When the reaction Si* + F* + Htfac(g) → Si(tfac)* + HF(g) (tfac = trifluoroacetylacetonate) at a top Si atom (originally bonded to 3 N and 1 F) on β-Si3N4(0001) with 6.0 F and 6.0 NH per nm² (1.50 nm² cell) is calculated with ωB97M-V//r2SCAN+rVV10 (remark: not checked against measurements), the ΔE_rxn for the ligand-uptake step is 0.39 eV.
When the reaction HfH3* + F* + H2(g) → HfH4* + HF(g) at a top Hf atom (originally bonded to 6 F) on amorphous-phase HfOF2 (1.39 nm² surface cell) is calculated with HSE06-D3(BJ)//r2SCAN+rVV10 (remark: not checked against measurements; one site of one small amorphous model), the ΔE_rxn for the ligand-uptake step is 1.63 eV.
When the reaction MgCl* + F* + SiCl4(g) → MgCl2* + SiFCl3(g) at a top Mg atom (originally bonded to 3 O and 3 F) on fluorinated MgO(111), with 13.1 F per nm² (1.22 nm² surface cell) is calculated with rev-vdW-DF2//r2SCAN+rVV10 (remark: not checked against measurements; a state may be metastable), the ΔE_rxn for the ligand-uptake step is 0.41 eV.
When the reaction Ni* + F* + SiI4(g) → NiI* + SiFI3(g) at a top Ni atom (originally bonded to 5 F) on NiF2(110) (1.20 nm² cell) is calculated with ωB97M-V//r2SCAN+rVV10 (remark: not checked against measurements), the ΔE_rxn for the ligand-uptake step is -0.99 eV.
When the reaction Y(hfac)* + F* + Hhfac(g) → Y(hfac)2* + HF(g) at the added Y atom (originally bonded to 6 F) on YF3(010) with one added YF3 unit (1.66 nm² cell) is calculated with RPBE//r2SCAN+rVV10 (remark: not checked against measurements), the ΔE_rxn for the ligand-uptake step is 1.30 eV.
When the reaction Hf* + TMEDA(g) → Hf(TMEDA)* (TMEDA = tetramethylethylenediamine) at a top Hf atom (originally bonded to 6 F; already out on the surface, 6.3 Å from its lattice site) on fluorine-terminated m-HfO2(-111) with a F surface density of 18.3 nm⁻² (reconstructed surface, 1.31 nm² cell) is calculated with RPBE//r2SCAN+rVV10 (remark: not checked against measurements; the surface has many rebuilt forms, and lower ones may exist; the surface is metastable, as it has a lower form), the ΔE_rxn for the ligand-uptake step is -0.34 eV.
We ran r2SCAN+rVV10 on the reaction Al* + F* + CF3COOH(g) → Al(CF3COO)* + HF(g) at a top Al atom (originally bonded to 5 F) on alpha-AlF3 (01-12), 5-fold coordinated site (1.92 nm² surface cell) (remark: not checked against measurements) and found that its ΔE_rxn for the ligand-uptake step is -1.06 eV.
When the reaction Ga* + Cl* + HNMe2(g) → Ga(NMe2)* + HCl(g) at a top Ga atom (originally bonded to 3 N and 2 Cl) on GaN(0001) with three Cl for every four top Ga atoms (1.05 nm² surface cell) is calculated with ωB97M-V//r2SCAN+rVV10 (remark: not checked against measurements; the polar slab has an unscreened field), the ΔE_rxn for the ligand-uptake step is 1.20 eV.
We ran ωB97M-V//r2SCAN+rVV10 on the reaction CdBr* + F* + HBr(g) → CdBr2* + HF(g) at a top Cd atom (originally bonded to 7 F) on CdF2 (111) surface (1.50 nm² surface cell) (remark: not checked against measurements) and found that its ΔE_rxn for the ligand-uptake step is -0.94 eV.
When the reaction Cu* + I* + CH4(g) → Cu(CH3)* + HI(g) at a top Cu atom (originally bonded to 3 I) on CuI(110) (1.52 nm² cell) is calculated with RPBE//r2SCAN+rVV10 (remark: not checked against measurements; includes a rearrangement of the surface), the ΔE_rxn for the ligand-uptake step is 2.59 eV.
When the reaction La(tfac)2* + Htfac(g) → La(tfac)3* + H* (on O) (tfac = trifluoroacetylacetonate) at a top La atom (originally bonded to 6 O) on pristine hexagonal La2O3(0001) (1.20 nm² surface cell) is calculated with HSE06-D3(BJ)//r2SCAN+rVV10 (remark: not checked against measurements; crowded by its periodic images), the ΔE_rxn for the ligand-uptake step is -2.10 eV.
When the reaction Mg(tfac)* + Cl* + Htfac(g) → Mg(tfac)2* + HCl(g) (tfac = trifluoroacetylacetonate) at a top Mg atom (originally bonded to 5 Cl) on MgCl2 (10-14) surface (1.56 nm² surface cell) is calculated with r2SCAN+rVV10 (remark: not checked against measurements), the ΔE_rxn for the ligand-uptake step is -0.23 eV.
When the reaction Fe(acac)2* + F* + Sn(acac)2(g) → Fe(acac)3* + SnF(acac)(g) at a top Fe atom (originally bonded to 5 F) on FeF3(01-12) surface at its five-coordinated site (1.33 nm² surface cell) is calculated with HSE06-D3(BJ)//r2SCAN+rVV10 (remark: not checked against measurements; a state may be metastable; crowded by its periodic images), the ΔE_rxn for the ligand-uptake step is 1.14 eV.
We ran rev-vdW-DF2//r2SCAN+rVV10 on the reaction Fe* + Hhfac(g) → Fe(hfac)* + H* (on O) at a top Fe atom (originally bonded to 5 O) on adsorbate-free α-Fe2O3(01-12) (1.35 nm² surface cell) (remark: not checked against measurements) and found that its ΔE_rxn for the ligand-uptake step is -1.69 eV.
When the reaction ZrI* + F* + HI(g) → ZrI2* + HF(g) at the added Zr atom (originally bonded to 6 F) on β-ZrF4(100) with one added ZrF4 unit (1.54 nm² cell) is calculated with HSE06-D3(BJ)//r2SCAN+rVV10 (remark: not checked against measurements), the ΔE_rxn for the ligand-uptake step is 0.21 eV.
We ran RPBE//r2SCAN+rVV10 on the reaction Ba(HCOO)* + F* + HCOOH(g) → Ba(HCOO)2* + HF(g) at a top Ba atom (originally bonded to 7 F) on BaF2 (111) surface (1.48 nm² surface cell) (remark: not checked against measurements) and found that its ΔE_rxn for the ligand-uptake step is 0.45 eV.
We ran r2SCAN+rVV10 on the reaction Cr(HCOO)2* + HCOOH(g) → Cr(HCOO)3* + H* (on O) at a top Cr atom (originally bonded to 5 O) on clean Cr2O3(01-12) surface (1.32 nm² surface cell) (remark: not checked against measurements; a state may be metastable; the last uptake includes an O atom's return to its site) and found that its ΔE_rxn for the ligand-uptake step is -2.34 eV.
When the reaction Al* + F* + CH3SH(g) → Al(SCH3)* + HF(g) at a top Al atom (originally bonded to 3 O and 3 F) on fluorine-passivated α-Al2O3(0001) with 15.3 fluorine atoms per nm² (1.37 nm² surface cell) is calculated with r2SCAN+rVV10 (remark: not checked against measurements), the ΔE_rxn for the ligand-uptake step is 1.68 eV.
When the reaction In(CH3COO)* + F* + CH3COOH(g) → In(CH3COO)2* + HF(g) at a top In atom (originally bonded to 3 O and 3 F) on In2O3(111) (bixbyite, Ia-3, fluorinated surface, 3.4 F/nm²) (1.78 nm² surface cell) is calculated with HSE06-D3(BJ)//r2SCAN+rVV10 (remark: not checked against measurements; a state may be metastable), the ΔE_rxn for the ligand-uptake step is -0.18 eV.
We ran RPBE//r2SCAN+rVV10 on the reaction Sn* + F* + H2O(g) → Sn(OH)* + HF(g) at a top Sn atom (originally bonded to 6 F) on SnF4 (001) surface (1.65 nm² surface cell) (remark: not checked against measurements) and found that its ΔE_rxn for the ligand-uptake step is -0.10 eV.
When the reaction Cu(THF)* + THF(g) → Cu(THF)2* at a top Cu atom (originally bonded to 3 Cl) on CuCl (110) surface (1.60 nm² surface cell) is calculated with r2SCAN+rVV10 (remark: not checked against measurements; a state may be metastable; the whole slab distorted, so it may not be the real surface), the ΔE_rxn for the ligand-uptake step is -0.46 eV.
When the reaction Co* + CH3COOH(g) → Co(CH3COO)* + H* (on O) at a top Co atom (originally bonded to 5 O) on clean CoO(100) surface (1.42 nm² surface cell) is calculated with rev-vdW-DF2//r2SCAN+rVV10 (remark: not checked against measurements; its electronic state is in doubt), the ΔE_rxn for the ligand-uptake step is -1.38 eV.
When the reaction Ti(CH3COO)* + CH3COOH(g) → Ti(CH3COO)2* + H* (on O) at a top Ti atom (originally bonded to 5 O) on adsorbate-free anatase TiO2(101) (1.55 nm² surface cell) is calculated with r2SCAN+rVV10 (remark: not checked against measurements; a state may be metastable), the ΔE_rxn for the ligand-uptake step is -1.15 eV.
When the reaction Ca* + F* + Zn(C2H5)2(g) → Ca(C2H5)* + ZnF(C2H5)(g) at a top Ca atom (originally bonded to 7 F) on CaF2 (111) surface (1.52 nm² surface cell) is calculated with r2SCAN+rVV10 (remark: not checked against measurements), the ΔE_rxn for the ligand-uptake step is 2.02 eV.
When the reaction Zr* + F* + SiBr4(g) → ZrBr* + SiFBr3(g) at a top Zr atom (originally bonded to 6 F) on amorphous ZrF4 (1.39 nm² cell) is calculated with HSE06-D3(BJ)//r2SCAN+rVV10 (remark: not checked against measurements; one site of one small amorphous model), the ΔE_rxn for the ligand-uptake step is -0.26 eV.
When the reaction Mn* + SMe2(g) → Mn(SMe2)* at a top Mn atom (originally bonded to 5 Cl) on MnCl2(10-14) (1.58 nm² cell) is calculated with RPBE//r2SCAN+rVV10 (remark: not checked against measurements), the ΔE_rxn for the ligand-uptake step is -0.29 eV.
We ran rev-vdW-DF2//r2SCAN+rVV10 on the reaction Zn* + F* + Al(CH3)3(g) → Zn(CH3)* + AlF(CH3)2(g) at a top Zn atom (originally bonded to 5 F) on ZnF2 (101) surface (1.32 nm² surface cell) (remark: not checked against measurements) and found that its ΔE_rxn for the ligand-uptake step is -0.30 eV.
We ran RPBE//r2SCAN+rVV10 on the reaction Ga(acac)* + F* + Hacac(g) → Ga(acac)2* + HF(g) at a top Ga atom (originally bonded to 6 F) on GaF3(01-12) (6-fold coordinated site) (2.01 nm² surface cell) (remark: not checked against measurements; a state may be metastable) and found that its ΔE_rxn for the ligand-uptake step is 1.35 eV.
When the reaction Sc(NMe2)2* + F* + Ga(NMe2)3(g) → Sc(NMe2)3* + GaF(NMe2)2(g) at a top Sc atom (originally bonded to 6 F) on ScF3(100) (6-fold coordinated site) (1.62 nm² surface cell) is calculated with r2SCAN+rVV10 (remark: not checked against measurements; a state may be metastable), the ΔE_rxn for the ligand-uptake step is 1.39 eV.
When the reaction Mg(CF3COO)* + F* + CF3COOH(g) → Mg(CF3COO)2* + HF(g) at a top Mg atom (originally bonded to 5 F) on MgF2 (110) surface (1.58 nm² surface cell) is calculated with RPBE//r2SCAN+rVV10 (remark: not checked against measurements; a state may be metastable), the ΔE_rxn for the ligand-uptake step is 0.59 eV.
We ran rev-vdW-DF2//r2SCAN+rVV10 on the reaction Pb* + F* + C2H6(g) → Pb(C2H5)* + HF(g) at a top Pb atom (originally bonded to 7 F) on β-PbF2(111) (1.35 nm² cell) (remark: not checked against measurements; may include a rearrangement of the surface) and found that its ΔE_rxn for the ligand-uptake step is 3.06 eV.
When the reaction Pd(N2H4)* + N2H4(g) → Pd(N2H4)2* at a top Pd atom (originally bonded to 4 Cl) on α-phase PdCl2(110) (1.55 nm² surface cell) is calculated with rev-vdW-DF2//r2SCAN+rVV10 (remark: not checked against measurements), the ΔE_rxn for the ligand-uptake step is -1.83 eV.